Calculated properties

crystal, method, remark, result
isolated Ru(ads) at step B (triangular microfacet) of Cu(111), transition-state theory on PBEsol with r²SCAN+rVV10's prefactor, "the same calculation in r2SCAN+rVV10 missed its lab check on barriers; the adatom is metastable, as it's lower once it enters or rearranges the surface; the prefactor is assumed, and may be tenfold off; only a scale, as the barrier is under 3 kT", step-down rate per path via exchange with a step-edge atom at 25 °C 5.4e+11 s⁻¹; step-down rate per path via exchange with a step-edge atom at 100 °C 6.5e+11 s⁻¹; step-down rate per path via exchange with a step-edge atom at 250 °C 8e+11 s⁻¹; step-down rate per path via exchange with a step-edge atom at 400 °C 9e+11 s⁻¹
isolated Rh adatom at an Ta-alloyed B-type step edge on Rh(111) (Ta in alternate edge sites), transition-state theory on PBEsol, "the same calculation in r2SCAN+rVV10 missed its lab check on barriers; the added element's arrangement is assumed; the prefactor is assumed, and may be tenfold off", step-down rate per path via exchange with a step-edge atom at 25 °C 2.8e+09 s⁻¹; step-down rate per path via exchange with a step-edge atom at 100 °C 1.1e+10 s⁻¹; step-down rate per path via exchange with a step-edge atom at 250 °C 5.1e+10 s⁻¹